First-principles data

Q: What does RPBE give for CSL Σ3 symmetric tilt grain boundary on (112), tilt axis [1-10], in fcc Al (remark: not checked against measurements)?
A: The work of separation, W_sep is 1.36 J m-2.

Task: estimate the PBE0-D3(BJ) on r²SCAN+rVV10 geometries result for the reaction Al-O + NH3 → Al-NH2 + H-O of one molecule with one Al-O bond in Al2O3 in non-crystalline form (one typical bond, r = 1.77 Å, θ(Al–O–Al) = 115°/118° to it, nearest neighbors of attacked Al: 4 O, of leaving O: 3 Al) (remark: not checked against measurements; a learned potential made the glass; other bonds change too; the search is unsure in glasses with a metal).
Answer: energy of the molecular precursor state relative to the gas-phase molecule plus the empty glass 0.93 eV

Q: What does ωB97M(2) with measured sublimation enthalpies give for the reaction Rh(CH2CHCHCH2)Cp(g) + 9/2 N2H4(g) → Rh(s) + 9 HCN(g) + 10 H2(g) (remark: the same calculation in ωB97M-V missed its lab check)?
A: The heat of reaction at 298 K (ΔH) is 5.83 eV.

Q: What does r²SCAN on HSE06 geometries give for the (As_Si + O_i) complex in 4H-SiC (4H polytype, charge 0, spin 1/2, on the quasi-cubic site of Si, about C1 symmetry, nucleus: O with 1 C at 1.38 Å and 2 Si at 1.63 to 2.06 Å, part of the defect, 1.63 Å from the atom with the most spin) (remark: this charge is never the stable one; probably depends on the cell's size)?
A: The eQV_zz/h at the ¹⁷O nucleus is -9.05 MHz and the integrated spin magnetization in the atom's Voronoi volume is 0.010 electrons.

Q: What does LAK on r²SCAN geometries give for an O atom (bonded to 2 In and 1 Ga; 3.35 Å from the defect) at an O vacancy (charge 0; the missing O was bonded to 2 In and 1 Ga; nearest metals In at 1.8 Å, In at 2.3 Å, Ga at 2.6 Å, Ga at 3.0 Å and Ga at 3.3 Å) in amorphous 3:2:1 indium-gallium-zinc oxide (remark: such values missed their lab check; a learned potential made the glass; it may ionize in a larger cell)?
A: The ¹⁷O quadrupole coupling C_Q (eQV_zz/h) is 5.25 MHz.

Q: What does r²SCAN ΔSCF on r²SCAN+rVV10 geometries give for a surface Mo atom (bonded to 2 O, H and 10 Mo; 1.1 Å below the adsorbate-free surface's top heavy atom; one of 2 alike) beside the adsorbed product of the step H2 → H* + H* (H2 dissociates at a bond to H) on Mo(110) with half a monolayer of O adsorbed at three-fold hollows in a (2×1) pattern (θ = 0.89 nm⁻²) (remark: the product may have lower forms)?
A: The Mo 3d5/2 binding energy (referenced to the Fermi level, calibrated to one measured line) is 228.30 eV, the XPS chemical shift of Mo 3d5/2 from the substrate component is 0.40 eV, the initial-state part of BE(Mo 3d5/2) − BE(substrate Mo 3d5/2) is 0.52 eV and the relaxation contribution to the Mo 3d5/2 chemical shift with respect to the substrate peak is -0.12 eV.

Task: estimate the HSE06 on r²SCAN geometries result for a Ga atom (bonded to 5 O; to 4 O without the defect; 2.58 Å from the defect) at interstitial H (charge -1; as a hydroxyl; nearest metals Ga at 2.4 Å, Zn at 2.4 Å, Ga at 2.6 Å, In at 2.8 Å and Zn at 2.9 Å) in amorphous 2:2:1 indium-gallium-zinc oxide (remark: such values missed their lab check; a learned potential made the glass; it may ionize in a larger cell; metals trap two of the electrons, and in HSE06 such forms are almost never as stable as charge +1).
Answer: quadrupole interaction constant C_Q of the ⁷¹Ga nucleus -20.8 MHz

Task: estimate the r²SCAN result for rhombohedral B13C2 (after r2SCAN structural relaxation).
Answer: ρλ along the a axis at constant λ 23.6 ×10⁻¹⁶ Ω m², ρ₀λ product along c (constant mean free path approximation) 13.0 ×10⁻¹⁶ Ω m² and ρλ product (constant mean free path, from the direction-averaged conductivity) 18.5 ×10⁻¹⁶ Ω m²

Q: What does PBE0-D3(BJ)/SMD//B3LYP-D4 with no outer waters give for the aqueous conversion of [Cd(OH)2(H2O)3] (distorted square pyramidal, singlet) to [Cd(OH)2(H2O)2] (seesaw, singlet) (balanced with H2O(l)) (remark: not checked against measurements)?
A: The standard free energy change ΔG° at 25 °C is -5.8 kJ mol⁻¹.

Task: estimate the PBEsol ΔSCF on r²SCAN+rVV10 geometries result for a surface O atom (bonded to H and Si, and to Hf of the adsorbate; level with the adsorbate-free surface's top heavy atom) beside the adsorbed product of the step O-Hf(NEtMe)3* + H2Se → O-Hf(NEtMe)2(SeH)* + HNEtMe (earlier: Hf(NEtMe)4 binds at O-H and loses NEtMe as HNEtMe) on α-cristobalite SiO2(101) with 4.9 single silanols per nm² (coverage 0.61 per nm²) (remark: its lab check passed, but had no case like this; the product may have lower forms).
Answer: binding energy E_b of the oxygen 1s level with respect to the vacuum level of the surface without adsorbates (calibrated to one measured line) 538.80 eV and XPS chemical shift of O 1s from the substrate component 0.86 eV

Task: estimate the ωB97M-V/SMD//B3LYP-D4 result for the aqueous cleavage of the Sn-O bond of Sn(CH3)(OH)2-OSn(OH)2CH3 (a cluster model of a tin-oxo resist) by F⁻ (3 additional explicit waters, etchant concentration 1 mol/L, via initial coordination of the entering group to the metal) (remark: this method missed its lab check; the change with temperature is unreliable; the metal has fewer neighbors than in many solids, so may react far more easily than its film; the metal may hold too few waters; ωB97M-V's barriers on metals are below measured ones; forms with a further bridge, which can be much lower, were left out).
Answer: Δ‡G at 80 °C (greatest increase from the reactants or any preceding local minimum) 36.4 kJ mol⁻¹ and lg(k/s⁻¹) per bond from Eyring theory at 80 °C and c(etchant) = 1 mol/L 7.5

Task: estimate the scalar-relativistic MP2 result for an isolated pair of neutral V and Co atoms (lowest electronic state found, relative to the separate atoms) (remark: not checked against measurements).
Answer: interatomic potential at 0.7 Å 286.9 eV, interatomic potential at 0.8 Å 160.5 eV, interatomic potential at 0.9 Å 91.18 eV, interatomic potential at 1 Å 49.94 eV and interatomic potential at 1.2 Å 9.339 eV

Q: What does LC-ωPBE-D3(BJ)/SMD//B3LYP-D4 with no outer waters give for the aqueous conversion of [Zn(C3H4N2)(OH)(H2O)3]⁺ (trigonal bipyramidal, singlet, ligand bound by 1 ring N, protonated at ring N) to [Zn(C3H4N2)(OH)(H2O)2]⁺ (tetrahedral, singlet, ligand bound by 1 ring N, protonated at ring N) (balanced by liquid water; ligand, in any protonation state: imidazole) (remark: not checked against measurements)?
A: The standard free energy change ΔG° at 25 °C is -9.7 kJ mol⁻¹.

Q: What does HISS give for a vacancy of In in InGaZnO4 (P2/m) (with its cations ordered, on the In site with 6 O neighbours at a mean 2.19 Å, net spin 1 μB at charge 0 and 2 μB at charge -1, in a metastable form at charge 0) (remark: may be a broken-symmetry spin state; one charge is never the lowest (negative U))?
A: The ΔQ (0/-1) is 3.62 amu^½ Å and the largest shift in atomic position between the relaxed 0 and -1 charge states is 0.24 Å.

Q: What does ωB97M-V/C-PCM//B3LYP-D4 give for the aqueous cleavage of the Si-N bond of Si(OH)3-NHBH2 (a cluster model of SiBN) by HF with H3O⁺ (3 further explicit waters, etchant at 1 mol/L, its parts already together, associative path) (remark: this method missed its lab check)?
A: The relative Gibbs energy of the post-reaction complex (25 °C, separated reactants as zero) is -47.6 kJ mol⁻¹.

Q: What does HSE06-D3(BJ)//r²SCAN+rVV10 give for a neutral Sb atom on Si's site in clean Si(001)-2×1 covered by a two-atomic-layer Ge overlayer (lateral cell area of 2.36 nm²) (remark: r2SCAN+rVV10 missed its lab check; its electronic state is in doubt; may include the trapping of the dopant's carrier)?
A: The energy change on moving the atom from the ninth to the third layer, between dimer rows is -0.45 eV, the segregation energy from the ninth to the fourth atomic layer (between the dimer rows), negative if favourable is -0.38 eV, the layer-9-to-layer-4 segregation energy, beneath-dimer-row position, negative values favour segregation is -0.19 eV and the E_seg, 9th → 6th layer (negative if favorable) is -0.20 eV.